{"formula": "Ba2Li7N4Ni", "sg": "Imm2", "xc": "r2SCAN meta-GGA", "remark": "the magnetic order is undecided", "highest magnetic moment on any atom [Bohr magnetons]": 0.71, "μ_0M_s [T]": 0.06, "abs(P(EF)) [%]": 80, "energy gain of the FM state over the most stable alternative spin configuration [meV per magnetic atom]": 1}